First-principles data

With transition-state theory on optB88-vdW//r²SCAN+rVV10, we obtain for MoOCl4 adsorbed on a full inhibitor layer of trimethoxy(propyl)silane (bound by Si(nPr)(OMe)3 → SiC5H13O2* + CH2O* + ½ H2; 2.0 per nm²), less one molecule per cell, on clean W(110) (1.48 nm² supercell, gas pressure 10 Pa) (remark: not checked against measurements; the reference layer relaxed to a lower form; with estimated vibrations) a log10 of the equilibrium fractional coverage by the intact molecule, ignoring reactions (400 °C) of 0.0.

With transition-state theory on r²SCAN+rVV10, we obtain for benzoic acid adsorbed on SiOCH model surface of methylated a-SiO<sub>2</sub> (2.8 Si-CH<sub>3</sub>/nm², 1.4 OH/nm²) (1.45 nm² supercell, gas pressure 10 Pa) (remark: not checked against measurements; one patch of a glass that a learned potential made; the slab may have a lower form) a log10 of the equilibrium fractional coverage by the intact molecule, ignoring reactions (250 °C) of -6.1.

Calculations on Mo(CO)6 adsorbed on a full inhibitor layer of butylamine (bound by BuNH2 → C4H11N*; 1.7 per nm²), less one molecule per cell, on NH<sub>2</sub>/NH-terminated amorphous Si<sub>3</sub>N<sub>4</sub> (4.3 NH<sub>2</sub>/nm², 4.3 NH/nm²) (1.16 nm² supercell, gas pressure 10 Pa) with transition-state theory on r²SCAN+rVV10 (remark: not checked against measurements; one patch of a glass that a learned potential made; the slab has a lower form; with estimated vibrations) yield a log10 of the equilibrium fractional coverage by the intact molecule, ignoring reactions (250 °C) of -7.6.

With transition-state theory on r²SCAN+rVV10, we obtain for H2O adsorbed on a full inhibitor layer of 3-hexyne (bound by hexyne → C6H9* + ½ H2; 3.2 per nm²) on clean Ru(0001) (1.57 nm² supercell, gas pressure 10 Pa) (remark: this method missed its lab check on layers' densities and losses) a log10 of the equilibrium fractional coverage by the intact molecule, ignoring reactions (250 °C) of -9.0.